DFT results

non-crystalline In–Ga–Zn oxide with [In]:[Ga]:[Zn] = 1:3:6, In atom (neighbours O at 2.11, 2.11, 2.12, 2.20 and 2.24 Å; nearest metal Zn at 3.10 Å; 8.13 Å from the defect) at an O vacancy (charge +1; the missing O was bonded to 1 In and 2 Zn; nearest metals In at 2.0 Å, Zn at 2.5 Å, Zn at 2.9 Å, Zn at 2.9 Å and Zn at 3.0 Å) by HSE06 on r2SCAN geometries (remark: not checked against measurements; a learned potential made the glass; it may ionize in a larger cell; this method's Ga and In couplings were 30 to 70% too small in two measured radicals; the isotropic part lacks core polarization; this form is never the stable one in HSE06) -> ¹¹⁵In isotropic hyperfine coupling constant 28.6 MHz, ¹¹⁵In hyperfine coupling tensor principal component (smallest in magnitude) 28.2 MHz, principal ¹¹⁵In hyperfine coupling constant of intermediate magnitude 28.3 MHz, largest-magnitude principal value of the ¹¹⁵In hyperfine tensor 29.2 MHz
amorphous InGaZnO4 (cooled at 270 K/ps), In atom (neighbours O at 2.03, 2.11, 2.14, 2.20 and 2.22 Å; nearest metal In at 3.19 Å; 4.32 Å from the defect) at an O vacancy holding one H (charge 0; as H on metal; the missing O was bonded to 1 In, 1 Ga and 1 Zn; nearest metals Zn at 1.7 Å, In at 2.1 Å, Ga at 2.5 Å, Zn at 3.2 Å and Zn at 3.5 Å) by HSE06 on r2SCAN geometries (remark: not checked against measurements; a learned potential made the glass; this method's Ga and In couplings were 30 to 70% too small in two measured radicals; the isotropic part lacks core polarization; this form is never the stable one in HSE06) -> ¹¹⁵In isotropic hyperfine coupling constant 51.4 MHz, ¹¹⁵In hyperfine coupling tensor principal component (smallest in magnitude) 49.8 MHz, principal ¹¹⁵In hyperfine coupling constant of intermediate magnitude 50.1 MHz, largest-magnitude principal value of the ¹¹⁵In hyperfine tensor 54.4 MHz
amorphous In-Ga oxide (In:Ga = 1:1), In atom (neighbours O at 2.10, 2.12, 2.18, 2.24, 2.26 and 2.44 Å; nearest metal Ga at 3.06 Å; 4.8 Å from the defect) at an O vacancy holding one H (charge 0; as H on metal; the missing O was bonded to 1 In and 2 Ga; nearest metals In at 1.6 Å, Ga at 2.0 Å, Ga at 2.7 Å, Ga at 3.5 Å and In at 3.7 Å) by HSE06 on r2SCAN geometries (remark: not checked against measurements; a learned potential made the glass; this method's Ga and In couplings were 30 to 70% too small in two measured radicals; the isotropic part lacks core polarization; this form is never the stable one in HSE06) -> ¹¹⁵In isotropic hyperfine coupling constant 43.0 MHz, ¹¹⁵In hyperfine coupling tensor principal component (smallest in magnitude) 40.4 MHz, principal ¹¹⁵In hyperfine coupling constant of intermediate magnitude 41.1 MHz, largest-magnitude principal value of the ¹¹⁵In hyperfine tensor 47.6 MHz
a-In-Ga-O (cation ratio In:Ga = 3:1), In atom (neighbours O at 2.11, 2.19, 2.20, 2.22 and 2.40 Å; nearest metal In at 3.06 Å; 2.1 Å from the defect) with the most spin in its sphere at an O vacancy (charge +1; the missing O was bonded to 3 In and 1 Ga; nearest metals In at 2.1 Å, In at 2.1 Å, Ga at 2.4 Å, In at 2.6 Å and In at 3.6 Å) by HSE06 on r2SCAN geometries (remark: not checked against measurements; a learned potential made the glass; it may ionize in a larger cell; this method's Ga and In couplings were 30 to 70% too small in two measured radicals; the isotropic part lacks core polarization; this form is never the stable one in HSE06) -> ¹¹⁵In isotropic hyperfine coupling constant 2432 MHz, ¹¹⁵In hyperfine coupling tensor principal component (smallest in magnitude) 2369 MHz, principal ¹¹⁵In hyperfine coupling constant of intermediate magnitude 2372 MHz, largest-magnitude principal value of the ¹¹⁵In hyperfine tensor 2553 MHz
non-crystalline In–Ga–Zn oxide with [In]:[Ga]:[Zn] = 2:3:1, In atom (neighbours O at 2.07, 2.13, 2.13, 2.19 and 2.48 Å; nearest metal Ga at 3.09 Å; 4.04 Å from the defect) at an O vacancy holding two H (charge +1; as H2; the missing O was bonded to 1 In, 2 Ga and 1 Zn; nearest metals Ga at 2.1 Å, Ga at 2.3 Å, In at 2.4 Å, Zn at 2.8 Å and Ga at 3.4 Å) by LAK on r2SCAN geometries (remark: not checked against measurements; a learned potential made the glass; the isotropic part lacks core polarization; this form is never the stable one in HSE06) -> ¹¹⁵In isotropic hyperfine coupling constant 73.0 MHz, ¹¹⁵In hyperfine coupling tensor principal component (smallest in magnitude) 72.0 MHz, principal ¹¹⁵In hyperfine coupling constant of intermediate magnitude 73.0 MHz, largest-magnitude principal value of the ¹¹⁵In hyperfine tensor 73.0 MHz
non-crystalline In–Ga–Zn oxide with [In]:[Ga]:[Zn] = 2:1:3, In atom (neighbours O at 2.06, 2.06, 2.12, 2.19 and 2.34 Å; nearest metal Ga at 2.93 Å; 2.27 Å from the defect) at an O vacancy (charge +1; the missing O was bonded to 2 In, 1 Ga and 1 Zn; nearest metals Ga at 1.8 Å, In at 2.3 Å, In at 2.4 Å, Zn at 2.5 Å and Ga at 3.2 Å) by HSE06 on r2SCAN geometries (remark: not checked against measurements; a learned potential made the glass; it may ionize in a larger cell; this method's Ga and In couplings were 30 to 70% too small in two measured radicals; the isotropic part lacks core polarization; this form is never the stable one in HSE06) -> ¹¹⁵In isotropic hyperfine coupling constant 401 MHz, ¹¹⁵In hyperfine coupling tensor principal component (smallest in magnitude) 386 MHz, principal ¹¹⁵In hyperfine coupling constant of intermediate magnitude 387 MHz, largest-magnitude principal value of the ¹¹⁵In hyperfine tensor 431 MHz
non-crystalline In–Ga–Zn oxide with [In]:[Ga]:[Zn] = 5:1:6, In atom (neighbours O at 2.08, 2.09, 2.18, 2.21 and 2.46 Å; nearest metal Zn at 2.99 Å; 2.4 Å from the defect) at an O vacancy (charge +1; the missing O was bonded to 4 In; nearest metals In at 1.7 Å, In at 2.2 Å, In at 2.3 Å, In at 2.4 Å and Zn at 3.7 Å) by HSE06 on r2SCAN geometries (remark: not checked against measurements; a learned potential made the glass; it may ionize in a larger cell; this method's Ga and In couplings were 30 to 70% too small in two measured radicals; the isotropic part lacks core polarization; this form is never the stable one in HSE06) -> ¹¹⁵In isotropic hyperfine coupling constant 538 MHz, ¹¹⁵In hyperfine coupling tensor principal component (smallest in magnitude) 530 MHz, principal ¹¹⁵In hyperfine coupling constant of intermediate magnitude 532 MHz, largest-magnitude principal value of the ¹¹⁵In hyperfine tensor 553 MHz
amorphous In-Ga oxide (In:Ga = 1:5), In atom (neighbours O at 2.06, 2.11, 2.14, 2.14, 2.41 and 2.52 Å; nearest metal Ga at 2.92 Å; 3.45 Å from the defect) at interstitial H (charge 0; as H on metal; nearest metals Ga at 2.2 Å, Ga at 2.9 Å, In at 3.1 Å, Ga at 3.3 Å and Ga at 3.3 Å) by HSE06 on r2SCAN geometries (remark: a learned potential made the glass; the structure isn't a minimum in HSE06; this method's Ga and In couplings were 30 to 70% too small in two measured radicals; the isotropic part lacks core polarization; this form is never the stable one in HSE06) -> ¹¹⁵In isotropic hyperfine coupling constant -8.4 MHz, ¹¹⁵In hyperfine coupling tensor principal component (smallest in magnitude) -7.9 MHz, principal ¹¹⁵In hyperfine coupling constant of intermediate magnitude -8.4 MHz, largest-magnitude principal value of the ¹¹⁵In hyperfine tensor -9.0 MHz
non-crystalline In–Ga–Zn oxide with [In]:[Ga]:[Zn] = 1:1:2, In atom (neighbours O at 2.05, 2.05, 2.13, 2.30 and 2.61 Å; nearest metal Zn at 3.15 Å; 6.39 Å from the defect) at an O vacancy holding one H (charge 0; as H on metal; the missing O was bonded to 1 Ga and 2 Zn; nearest metals Ga at 1.8 Å, Zn at 2.1 Å, Zn at 2.7 Å, Zn at 2.8 Å and Zn at 3.7 Å) by HSE06 on r2SCAN geometries (remark: not checked against measurements; a learned potential made the glass; it may ionize in a larger cell; this method's Ga and In couplings were 30 to 70% too small in two measured radicals; the isotropic part lacks core polarization; this form is never the stable one in HSE06) -> ¹¹⁵In isotropic hyperfine coupling constant 91.0 MHz, ¹¹⁵In hyperfine coupling tensor principal component (smallest in magnitude) 90.0 MHz, principal ¹¹⁵In hyperfine coupling constant of intermediate magnitude 90.0 MHz, largest-magnitude principal value of the ¹¹⁵In hyperfine tensor 94.0 MHz
a-In-Ga-O (cation ratio In:Ga = 1:2), In atom (neighbours O at 2.09, 2.17, 2.17, 2.19 and 2.26 Å; nearest metal Ga at 3.04 Å; 2.43 Å from the defect) at an O vacancy (charge +1; the missing O was bonded to 2 In and 1 Ga; nearest metals Ga at 1.9 Å, In at 2.1 Å, In at 2.4 Å, Ga at 3.0 Å and Ga at 3.4 Å) by DFT-r2SCAN (remark: not checked against measurements; a learned potential made the glass; this method's Ga and In couplings were 30 to 70% too small in two measured radicals; the isotropic part lacks core polarization; this form is never the stable one in HSE06) -> ¹¹⁵In isotropic hyperfine coupling constant 57.9 MHz, ¹¹⁵In hyperfine coupling tensor principal component (smallest in magnitude) 55.8 MHz, principal ¹¹⁵In hyperfine coupling constant of intermediate magnitude 56.8 MHz, largest-magnitude principal value of the ¹¹⁵In hyperfine tensor 61.1 MHz
a-In-Ga-O (cation ratio In:Ga = 2:1), In atom (neighbours O at 2.12, 2.16, 2.20, 2.23 and 2.25 Å; nearest metal Ga at 3.04 Å; 2.1 Å from the defect) with the most spin in its sphere at an O vacancy (charge +1; the missing O was bonded to 1 In and 2 Ga; nearest metals Ga at 2.0 Å, In at 2.1 Å, Ga at 2.6 Å, Ga at 2.9 Å and In at 3.6 Å) by DFT-r2SCAN (remark: not checked against measurements; a learned potential made the glass; the structure isn't a minimum in HSE06; it may ionize in a larger cell; this method's Ga and In couplings were 30 to 70% too small in two measured radicals; the isotropic part lacks core polarization; this form is never the stable one in HSE06) -> ¹¹⁵In isotropic hyperfine coupling constant 2162 MHz, ¹¹⁵In hyperfine coupling tensor principal component (smallest in magnitude) 2115 MHz, principal ¹¹⁵In hyperfine coupling constant of intermediate magnitude 2119 MHz, largest-magnitude principal value of the ¹¹⁵In hyperfine tensor 2253 MHz
amorphous In-Ga-Zn oxide (In:Ga:Zn = 1:3:2), In atom (neighbours O at 2.07, 2.12, 2.14, 2.19 and 2.33 Å; nearest metal Ga at 3.00 Å; 2.27 Å from the defect) at an O vacancy (charge +1; the missing O was bonded to 2 In and 2 Zn; nearest metals In at 1.9 Å, In at 2.3 Å, Zn at 2.3 Å, Zn at 2.4 Å and Zn at 3.4 Å) by LAK on r2SCAN geometries (remark: not checked against measurements; a learned potential made the glass; the isotropic part lacks core polarization; this form is never the stable one in HSE06) -> ¹¹⁵In isotropic hyperfine coupling constant 204 MHz, ¹¹⁵In hyperfine coupling tensor principal component (smallest in magnitude) 203 MHz, principal ¹¹⁵In hyperfine coupling constant of intermediate magnitude 204 MHz, largest-magnitude principal value of the ¹¹⁵In hyperfine tensor 206 MHz
non-crystalline In–Ga–Zn oxide with [In]:[Ga]:[Zn] = 1:2:1, In atom (neighbours O at 2.10, 2.13, 2.13, 2.20, 2.26 and 2.34 Å; nearest metal Zn at 3.07 Å; 4.94 Å from the defect) at an O vacancy (charge +1; the missing O was bonded to 1 In and 2 Zn; nearest metals Zn at 1.8 Å, In at 1.8 Å, Zn at 1.9 Å, Ga at 3.5 Å and Ga at 3.7 Å) by LAK on r2SCAN geometries (remark: not checked against measurements; a learned potential made the glass; the isotropic part lacks core polarization; this form is never the stable one in HSE06) -> ¹¹⁵In isotropic hyperfine coupling constant 47.7 MHz, ¹¹⁵In hyperfine coupling tensor principal component (smallest in magnitude) 46.4 MHz, principal ¹¹⁵In hyperfine coupling constant of intermediate magnitude 46.5 MHz, largest-magnitude principal value of the ¹¹⁵In hyperfine tensor 50.1 MHz
amorphous In-Ga-Zn oxide (In:Ga:Zn = 2:1:1), In atom (neighbours O at 2.06, 2.13, 2.14, 2.19 and 2.24 Å; nearest metal Zn at 2.99 Å; 4.34 Å from the defect) at an O vacancy holding two H (charge +1; as two H on metals; the missing O was bonded to 1 In, 1 Ga and 2 Zn; nearest metals In at 1.8 Å, Zn at 2.2 Å, Zn at 2.2 Å, Ga at 2.3 Å and Zn at 3.5 Å) by LAK on r2SCAN geometries (remark: a learned potential made the glass; the structure isn't a minimum in HSE06; the isotropic part lacks core polarization; this form is never the stable one in HSE06) -> ¹¹⁵In isotropic hyperfine coupling constant -36.2 MHz, ¹¹⁵In hyperfine coupling tensor principal component (smallest in magnitude) -34.8 MHz, principal ¹¹⁵In hyperfine coupling constant of intermediate magnitude -36.6 MHz, largest-magnitude principal value of the ¹¹⁵In hyperfine tensor -37.2 MHz
non-crystalline In–Ga–Zn oxide with [In]:[Ga]:[Zn] = 4:1:1, metal with the most spin at an O vacancy holding one H (charge 0; with one electron trapped on metals) by HSE06 on r2SCAN geometries (remark: not checked against measurements; a learned potential made the glass; this method's Ga and In couplings were 30 to 70% too small in two measured radicals; the isotropic part lacks core polarization; such forms are almost never the stable ones; some sites may ionize in a larger cell; some sites aren't minima in HSE06) -> isotropic ¹¹⁵In hyperfine coupling (mean over 4 sites where that is In) 3033 MHz, A_iso(¹¹⁵In) (min. of 4 sites where that metal is In) 1728 MHz, isotropic hyperfine coupling constant (hfcc) of indium-115, maximum for the 4 sites in which that atom is indium 4863 MHz, scatter (1σ) of the isotropic ¹¹⁵In hyperfine coupling (over 4 sites where that is In) 1519 MHz
amorphous In-Zn oxide (In:Zn = 2:1), In atom (neighbours O at 2.08, 2.18, 2.22, 2.26 and 2.28 Å; nearest metal In at 3.01 Å; 1.88 Å from the defect) at an O vacancy (charge +1; the missing O was bonded to 3 In; nearest metals In at 1.5 Å, In at 1.9 Å, In at 3.4 Å, Zn at 3.5 Å and In at 3.5 Å) by HSE06 on r2SCAN geometries (remark: not checked against measurements; a learned potential made the glass; it may ionize in a larger cell; this method's Ga and In couplings were 30 to 70% too small in two measured radicals; the isotropic part lacks core polarization; this form is never the stable one in HSE06) -> ¹¹⁵In isotropic hyperfine coupling constant 941 MHz, ¹¹⁵In hyperfine coupling tensor principal component (smallest in magnitude) 893 MHz, principal ¹¹⁵In hyperfine coupling constant of intermediate magnitude 896 MHz, largest-magnitude principal value of the ¹¹⁵In hyperfine tensor 1035 MHz